At the optB86b-vdW level, YCu5 in F-43m shows a DOS within ~0.2 eV of E_F of 0.572 states/eV per atom.

At the PBEsol level, LaCu2Au in P4/mmm (same cell size and shape as LaPd2Au) shows a DOS within ~0.2 eV of E_F of 0.630 states/eV per atom and a mean Fermi velocity ⟨v_F⟩ of 4.561 10⁵ m/s.

According to optB86b-vdW, 1T-manganese diselenide in P-3m1 (under biaxial strain of +2.25% in the (0001) plane, other dimensions fixed) has a DOS within ~0.2 eV of E_F of 0.590 states/eV per atom, a mean Fermi velocity ⟨v_F⟩ of 2.630 10⁵ m/s, a spin polarization P close to the Fermi level of -23.76 %, a highest spin moment of any atom of 2.931 Bohr magnetons, an energy relative to the unstrained structure of 5.660 meV/atom and an average in-plane stress (σ_xx + σ_yy)/2 (tensile > 0) of 1.972 GPa. When unstrained MnSe2 (cubic, Pa-3) is measured, the ordered moment is 5 μB (for Mn, 4.2 K).

According to AM05, PdNiAuIn in Pmmm (-3% (001) biaxial strain) has a DOS within ~0.2 eV of E_F of 0.298 states/eV per atom, an energy relative to the unstrained structure of 23.29 meV/atom and an average in-plane stress (σ_xx + σ_yy)/2 (tensile > 0) of -8.724 GPa.